Simulation summary

Ni at the bcc Mo Σ13 (431)[-111] symmetric tilt boundary, solute on the Mo site 2.3 Å away from the interface plane, boundary area of 1.01 nm² per solute atom by r2SCAN (remark: this method missed its lab check) => solute binding energy relative to a substitutional site in bulk Mo, negative if bound -0.46 eV